Computed values

Compound; Space group; Method; Result
BaGaSnH; P3m1; DFT-r2SCAN; computed E_gap 0.55 eV
MnFe2TcO6; Pc; r²SCAN+U; "maximum magnetic moment on an individual atom 3.99 μ_B; magnetization 0.00 T"